Computed values

Q: What does DFT-PBE give for the (1 1 0) surface of PtY2Zn [P4/mmm, tetragonal] (7.5 Å slab)?
A: The mean distance to the nearest neighbour is 2.970 Å, the distance between the film's outermost nuclei is 4.991 Å and the shortest distance between two atoms is 2.855 Å.

Q: What does DFT-r2SCAN give for the (1 0 0) surface of AgInS2 (silver indium disulfide) [Pna21, orthorhombic] (10.5 Å slab)?
A: The mean distance to the nearest neighbour is 2.440 Å, the distance between the film's outermost nuclei is 8.924 Å and the shortest distance between two atoms is 2.388 Å.

Q: What does DFT (LDA) give for the (1 1 1) surface of Cs2GeCl6 (caesium hexachlorogermanate) [Fm-3m, cubic] (17.1 Å slab)?
A: The mean distance to the nearest neighbour is 2.557 Å, the distance between the film's outermost nuclei is 14.18 Å and the shortest distance between two atoms is 2.288 Å.

Q: What does DFT-r2SCAN give for the (1 0 0) surface of byströmite (magnesium antimonate) (7.0 Å slab)?
A: The mean distance to the nearest neighbour is 1.944 Å, the distance between the film's outermost nuclei is 6.859 Å and the shortest distance between two atoms is 1.854 Å.

Task: estimate the DFT-PBE result for the (10-10) surface of TlBiTe2 (thallium bismuth ditelluride) [R-3m, rhombohedral] (6.6 Å slab).
Answer: mean distance to the nearest neighbour 3.077 Å, distance between the film's outermost nuclei 7.622 Å and shortest distance between two atoms 2.812 Å

Task: estimate the DFT-PBE result for the (10-10) surface of ordered W0.5Mo0.5C [P-3m1, trigonal] (7.6 Å slab).
Answer: mean distance to the nearest neighbour 2.141 Å, distance between the film's outermost nuclei 6.246 Å and shortest distance between two atoms 2.099 Å

Task: estimate the DFT (LDA) result for the (110) surface of YLuN2 [P4/mmm] (4.7 Å film).
Answer: mean distance to the nearest neighbour 2.210 Å, distance between the film's outermost nuclei 2.368 Å and shortest distance between two atoms 2.149 Å

Task: estimate the DFT-PBEsol result for the (1 0 0) surface of ZrGe (zirconium monogermanide) [Pnma, orthorhombic] (10.5 Å slab).
Answer: mean distance to the nearest neighbour 2.653 Å, distance between the film's outermost nuclei 8.801 Å and shortest distance between two atoms 2.592 Å

Task: estimate the DFT-PBEsol result for the (0001) surface of Ti3Al (trititanium aluminide) [P63/mmc, hexagonal] (4.6 Å slab).
Answer: mean distance to the nearest neighbour 2.635 Å, distance between the film's outermost nuclei 2.550 Å and shortest distance between two atoms 2.600 Å

Task: estimate the PBE+D3(BJ) result for an atomically thin sheet of CdI2-type stannic selenide (5-layer stack).
Answer: mean distance to the nearest neighbour 2.731 Å, height between the outermost atoms 27.29 Å and mean spacing of the layers 6.023 Å

Task: estimate the DFT-PBEsol result for the (10-10) surface of CsMgCl3 (caesium magnesium chloride) [P63/mmc, hexagonal] (18.7 Å slab).
Answer: mean distance to the nearest neighbour 2.696 Å, distance between the film's outermost nuclei 16.44 Å and shortest distance between two atoms 2.464 Å

Task: estimate the DFT-PBEsol result for the (1 0 0) surface of Ge2LaNi2 [I4/mmm, tetragonal] (8.3 Å slab).
Answer: mean distance to the nearest neighbour 2.450 Å, distance between the film's outermost nuclei 6.591 Å and shortest distance between two atoms 2.313 Å

Task: estimate the DFT-PBEsol result for the (0 0 1) surface of Ni5Pd [P2/m, monoclinic] (12.2 Å slab).
Answer: mean distance to the nearest neighbour 2.458 Å, distance between the film's outermost nuclei 10.26 Å and shortest distance between two atoms 2.423 Å

Task: estimate the PBE+D3(BJ) result for an atomically thin sheet of ordered MoS1.5Se0.5 [P2/m, monoclinic] (layer count 1).
Answer: mean distance to the nearest neighbour 2.421 Å, height between the outermost atoms 3.294 Å, lattice constant a 3.184 Å and lattice constant b 5.510 Å

Q: What does DFT-PBEsol give for the (1 0 0) surface of ordered NaCl0.6Br0.4 [C2/m, monoclinic] (18.2 Å slab)?
A: The mean distance to the nearest neighbour is 2.783 Å, the distance between the film's outermost nuclei is 17.57 Å and the shortest distance between two atoms is 2.663 Å.

Q: What does DFT-PBEsol give for the (110) surface of fluorite-type PtAl2 [Fm-3m] (12.5 Å film)?
A: The mean distance to the nearest neighbour is 2.523 Å, the distance between the film's outermost nuclei is 10.31 Å and the shortest distance between two atoms is 2.508 Å.

Q: What does DFT-PBEsol give for the (0 1 0) surface of CoFeNi [Imm2, orthorhombic] (3.5 Å slab)?
A: The mean distance to the nearest neighbour is 2.381 Å, the distance between the film's outermost nuclei is 1.658 Å and the shortest distance between two atoms is 2.377 Å.

Q: What does DFT-PBEsol give for the (1 0 0) surface of Si6Ti2W [C2/m, monoclinic] (8.1 Å slab)?
A: The mean distance to the nearest neighbour is 2.493 Å, the distance between the film's outermost nuclei is 6.321 Å and the shortest distance between two atoms is 2.424 Å.

Task: estimate the DFT-PBEsol result for the (11-20) surface of ordered Cd0.2Zn0.8Se [R3m, rhombohedral] (4.0 Å slab).
Answer: mean distance to the nearest neighbour 2.389 Å, distance between the film's outermost nuclei 2.808 Å and shortest distance between two atoms 2.364 Å

Q: What does DFT-PBE give for the (11-20) surface of Al3As2P [P3m1, trigonal] (10.0 Å slab)?
A: The mean distance to the nearest neighbour is 2.408 Å, the distance between the film's outermost nuclei is 8.561 Å and the shortest distance between two atoms is 2.330 Å.

Q: What does DFT-PBEsol give for a (311)-oriented film of Pd (palladium) (around 10 angstroms thick, outermost palladium swapped out for iron)?
A: The mean distance to the nearest neighbour is 2.587 Å, the height between the outermost atoms is 8.771 Å and the distance from a replaced site to the nearest atom of the rest of the film is 2.491 Å.

Task: estimate the DFT-PBE result for a (010) film of FeSb2 (about 13 Å thick, with P for the outermost Sb).
Answer: mean distance to the nearest neighbour 2.409 Å, height between the outermost atoms 10.28 Å and distance from a replaced site to the nearest atom of the rest of the film 2.122 Å

Q: What does DFT (LDA) give for a (10-10) film of PtCuSn2 (about 11 Å thick, with Ge for the outermost Sn)?
A: The mean distance to the nearest neighbour is 2.565 Å, the height between the outermost atoms is 8.387 Å and the distance from a replaced site to the nearest atom of the rest of the film is 2.480 Å.

Task: estimate the DFT-PBEsol result for the (1 1 0) surface of CoMn [Pm-3m, cubic] (4.0 Å slab).
Answer: mean distance to the nearest neighbour 2.343 Å, distance between the film's outermost nuclei 2.083 Å and shortest distance between two atoms 2.343 Å